DFT results

PtSn$_{3}$Zr$_{2}$Se$_{6}$Te$_{6}$ in Cm, No. 8 / rVV10 / calculated density 6.397 g/cm^3 / mean nearest-neighbour (NN) spacing 2.806 Å / unit cell dimension a 37.63 Å / b 3.998 Å / lattice parameter c 6.922 Å / interaxial angle β in the conventional cell 100.4 °
Zn$_{8}$Hg$_{2}$S$_{2}$Te$_{7}$Se in C2, No. 5 / DFT-r2SCAN / calculated density 5.972 g/cm^3 / mean nearest-neighbour (NN) spacing 2.548 Å / unit cell dimension a 6.017 Å / b 30.15 Å / lattice parameter c 6.009 Å / interaxial angle β in the conventional cell 90.06 °
SnZnCs$_{2}$TeSe$_{3}$ in Cm, No. 8 / DFT-HSE06 / calculated density 4.833 g/cm^3 / mean nearest-neighbour (NN) spacing 2.820 Å / unit cell dimension a 7.078 Å / b 12.83 Å / lattice parameter c 7.084 Å / interaxial angle β in the conventional cell 119.5 °
Sc$_{2}$SbAsO$_{6}$ in Pm, No. 6 / DFT-HSE06 / calculated density 4.321 g/cm^3 / mean nearest-neighbour (NN) spacing 1.918 Å / average nearest-neighbor distance around As (CN = 3) 1.801 Å / average nearest-neighbor distance around Sb (CN = 3) 1.991 Å
LaCe5CoSn2 in Amm2, #38 / DFT-PBEsol / calculated density 8.301 g/cm^3 / mean nearest-neighbour (NN) spacing 2.955 Å / unit cell dimension a 3.523 Å / b 14.66 Å / lattice parameter c 8.800 Å / average nearest-neighbor distance around La (CN = 2) 2.870 Å
SnPt$_{4}$Pd$_{4}$ in I4/mmm, No. 139 / DFT-r2SCAN / calculated density 15.67 g/cm^3 / mean nearest-neighbour (NN) spacing 2.779 Å / unit cell dimension a 8.364 Å / lattice parameter c 4.014 Å / average nearest-neighbor distance around Pd (CN = 12) 2.802 Å / average nearest-neighbor distance around Pt (CN = 12) 2.805 Å
FeMn$_{7}$B$_{8}$ in Cm, No. 8 / DFT-PBEsol / calculated density 6.786 g/cm^3 / mean nearest-neighbour (NN) spacing 1.967 Å / unit cell dimension a 8.128 Å / b 5.923 Å / lattice parameter c 5.357 Å / interaxial angle β in the conventional cell 90.01 °
PdNi$_{3}$Pt$_{4}$Mg in Fmm2, No. 42 / DFT-PBEsol / calculated density 14.85 g/cm^3 / mean nearest-neighbour (NN) spacing 2.602 Å / unit cell dimension a 3.740 Å / b 11.56 Å / lattice parameter c 11.25 Å / average nearest-neighbor distance around Pd (CN = 12) 2.687 Å
Bi3SbO2S4 in Cm / DFT-r2SCAN / calculated density 6.642 g/cm^3 / mean nearest-neighbour (NN) spacing 2.400 Å / unit cell dimension a 15.24 Å / b 3.917 Å / lattice parameter c 7.613 Å / interaxial angle β in the conventional cell 90.38 °
Sc$_{3}$YO$_{6}$ in Pmn2$_{1}$, No. 31 / DFT-r2SCAN / calculated density 4.801 g/cm^3 / mean nearest-neighbour (NN) spacing 2.123 Å / unit cell dimension a 3.118 Å / b 5.728 Å / lattice parameter c 12.38 Å / average nearest-neighbor distance around Sc (CN = 7) 2.250 Å
Mo2WPt6Ni3 in Cmmm / DFT-r2SCAN / calculated density 16.93 g/cm^3 / mean nearest-neighbour (NN) spacing 2.671 Å / unit cell dimension a 3.851 Å / b 11.55 Å / lattice parameter c 7.597 Å / average nearest-neighbor distance around Ni (CN = 12) 2.679 Å
Ni$_{4}$Pt$_{3}$CoFe in Cm, No. 8 / DFT-r2SCAN / calculated density 13.80 g/cm^3 / mean nearest-neighbour (NN) spacing 2.543 Å / unit cell dimension a 11.11 Å / b 3.609 Å / lattice parameter c 5.910 Å / interaxial angle β in the conventional cell 108.3 °
VCaRbI$_{5}$Cl in P1, No. 1 / DFT-r2SCAN / calculated density 3.728 g/cm^3 / mean nearest-neighbour (NN) spacing 2.752 Å / unit cell dimension a 7.398 Å / b 7.405 Å / lattice parameter c 7.726 Å / mean nearest-neighbour distance of Cl 2.392 Å
Pd$_{5}$Hg$_{4}$ in I4/mmm, No. 139 / DFT-r2SCAN / calculated density 13.94 g/cm^3 / mean nearest-neighbour (NN) spacing 2.782 Å / unit cell dimension a 8.666 Å / lattice parameter c 4.233 Å / average nearest-neighbor distance around Pd (CN = 12) 2.891 Å
ordered Al$_{0.125}$Ga$_{0.875}$B$_{2}$ in P6/mmm, No. 191 / DFT-r2SCAN / calculated density 5.132 g/cm^3 / mean nearest-neighbour (NN) spacing 1.991 Å / unit cell dimension a 6.097 Å / lattice parameter c 6.915 Å / average nearest-neighbor distance around Al (CN = 12) 2.431 Å / average nearest-neighbor distance around Ga (CN = 12) 2.472 Å
PtV$_{2}$Ta in Ama2, No. 40 / DFT-PBEsol / calculated density 13.45 g/cm^3 / mean nearest-neighbour (NN) spacing 2.516 Å / unit cell dimension a 4.870 Å / b 6.985 Å / lattice parameter c 6.937 Å / average nearest-neighbor distance around V (CN = 14) 2.847 Å